At the TASK level, orthorhombic Ir3Li in Imm2, no. 44 (remark: not checked against measurements) shows a Sharvin conductance per unit area through the (111) plane of 1.10 ×10¹⁵ S/m² and an average Sharvin conductance per unit area over all plane orientations of 0.972 ×10¹⁵ S/m².

At the r²SCAN level, orthorhombic PdLuGe in Imm2, no. 44 (at the r2SCAN equilibrium geometry, lattice constants ordered a < c < b) shows a Sharvin conductance per unit area through the (001) plane of 0.218 ×10¹⁵ S/m², a Sharvin conductance per unit area through the (100) plane of 0.413 ×10¹⁵ S/m², a Sharvin conductance per unit area through the (010) plane of 0.208 ×10¹⁵ S/m², a Sharvin conductance per unit area through the (110) plane of 0.408 ×10¹⁵ S/m², a Sharvin conductance per unit area through the (101) plane of 0.376 ×10¹⁵ S/m² and a Sharvin conductance per unit area through the (011) plane of 0.218 ×10¹⁵ S/m².

At the r²SCAN level, tetragonal Cu4La5As4O4Cl2 in I4/mmm, no. 139 (r2SCAN-relaxed structure) shows a Sharvin conductance per unit area through the (001) plane of 0.000467 ×10¹⁵ S/m², a Sharvin conductance per unit area through the (100) plane of 0.175 ×10¹⁵ S/m², a Sharvin conductance per unit area through the (110) plane of 0.154 ×10¹⁵ S/m², a Sharvin conductance per unit area through the (101) plane of 0.174 ×10¹⁵ S/m² and a Sharvin conductance per unit area through the (111) plane of 0.153 ×10¹⁵ S/m².